{"formula": "near-interface In_Si in the HfO₂/Si(001) system", "case": "in the silicon, 3.0 Å away from interface 1 with HfO₂, top (001) face", "xc": "TASK", "remark": "one site in one model; shallow levels aren't counted", "most stable defect charge state with the Fermi energy at the top of the silicon valence band [e]": 0.00, "stable defect charge at the n-type limit of the Si gap (EF = E_CBM) [e]": -1}
{"formula": "V_O+N near the interface of the HfO₂/SiO₂/Si(001) stack", "case": "a-SiO₂ region, 0.1 Å from interface 1 (top face of Si(001) facing SiO₂)", "xc": "HSE06", "remark": "one site in one model; shallow levels aren't counted", "most stable defect charge state with the Fermi energy at the top of the silicon valence band [e]": 1, "stable defect charge at the n-type limit of the Si gap (EF = E_CBM) [e]": -1}
{"formula": "B on Si's site near the interface of SiO2 on Si(001)", "case": "0.6 Å into the Si from interface 1", "xc": "TASK", "remark": "one site in one model; shallow levels aren't counted", "most stable defect charge state with the Fermi energy at the top of the silicon valence band [e]": 0.00, "stable defect charge at the n-type limit of the Si gap (EF = E_CBM) [e]": -1}